Calculated properties

HSE06-D3(BJ)//r2SCAN+rVV10 gives the reaction Ta-O-H* + InMe3 → Ta-O-InMe2* + CH4 (next cycle's ligand exchange; following O-H* + TaCl5 → O-TaCl4* + HCl and then O-TaCl4* + H2O → O-TaCl3(OH)* + HCl and then O-TaCl3(OH)* + H2O → O-TaCl2(OH)2* + HCl and then O-TaCl2(OH)2* + H2O → O-TaCl(OH)3* + HCl and then O-TaCl(OH)3* + H2O → O-Ta(OH)4* + HCl; the grafted Ta is bonded to one O and one OH of the surface) on (101) surface of α-cristobalite SiO2 with 4.9 Q³ silanols per nm² (1.63 nm² surface cell) a computed pre-reaction bandgap of the thin slab with surface states included of 6.96 eV, a pre-reaction HOMO level of the slab relative to E_vac of -8.42 eV, a lowest unoccupied orbital energy of the unreacted slab on the vacuum scale of -1.46 eV, a computed thin-slab band gap with surface states for the product surface after any gaseous product has desorbed of 5.76 eV, an E_HOMO − E_vac of the slab after the reaction step with any gaseous product removed of -7.06 eV and a lowest unoccupied energy level of the product slab with respect to vacuum, without any gaseous by-product of -1.29 eV.
HSE06-D3(BJ)//r2SCAN+rVV10 gives the reaction SiH2Cl2(g) + NH2* → NH(SiH2Cl)* + HCl(g) (exchange with a surface group; the two bonds swap partners) at a surface Al atom on otherwise clean AlN(10-10) (H on an adjacent N atom, 1.23 nm² surface cell) (remark: its k-points omit Γ, so the gap may be too wide; the reference surface relaxed to a lower form; the surface rearranged as it relaxed) a computed pre-reaction bandgap of the thin slab with surface states included of 3.81 eV, a pre-reaction HOMO level of the slab relative to E_vac of -5.61 eV, a lowest unoccupied orbital energy of the unreacted slab on the vacuum scale of -1.80 eV, a computed thin-slab band gap with surface states for the product surface after any gaseous product has desorbed of 4.04 eV, an E_HOMO − E_vac of the slab after the reaction step with any gaseous product removed of -6.22 eV and a lowest unoccupied energy level of the product slab with respect to vacuum, without any gaseous by-product of -2.19 eV.
r2SCAN+rVV10 gives the reaction N-AlEt2* + N2H4 → N-AlEt(NHNH2)* + C2H6 (co-reactant's ligand exchange; following N-H* + AlEt3 → N-AlEt2* + C2H6; the grafted Al is bonded to one N and two NH2 of the surface) on β-phase Si3N4(0001) at coverages of 6.0 NH2 nm⁻² and 6.0 NH nm⁻² (1.50 nm² surface cell) a computed pre-reaction bandgap of the thin slab with surface states included of 3.91 eV, a computed electronic gap of the thin slab model with its surface states in the TS structure of 2.66 eV and a computed thin-slab band gap with surface states for the product surface after any gaseous product has desorbed of 3.65 eV.
HSE06-D3(BJ)//r2SCAN+rVV10 predicts that the etch step (*Si)2(*SiCl)SiCl + HCl(g) → (*Si)2SiCl2 + *SiHCl (HCl breaking the Si-Si dimer bond; doped with As; As in place of a subsurface Si, two bonds from the site) on (2×1) Si(100) with one chlorine atom chemisorbed on each atom of the surface dimers (1.18 nm² supercell) (remark: a state is metallic, and so sensitive to the k-mesh; for very heavy doping, and the dopant's effect is uncertain by about 0.1 eV; its electronic state is in doubt; its k-points omit Γ, so the gap may be too wide) has a computed HOMO–LUMO gap of the thin slab with the reaction products adsorbed, including surface states of 0.00 eV.